Computed values

r2SCAN+D3(BJ) predicts that Ga3AlN4 (P-4m2, no. 115) has a mean atomic volume of 11.1 A^3/atom. SevenNet-l3i5 (machine-learned potential) predicts that CoNi3Cu8 (Pm-3m, no. 221) (-3.6% biaxial strain in the (110) plane, other dimensions held) has a strain energy Es of 30.88 meV/atom and an average in-plane stress (tensile positive) of -11.02 GPa.